DFT results

ScPtAuIn (F-43m) by DFT (r2SCAN) => number of electrons in occupied 5s states per In atom 1.2, occupied In 5s band center relative to the Fermi level -6.51 eV, number of electrons in occupied 5p states per In atom 2.5, occupied In 5p band center relative to the Fermi level -3.72 eV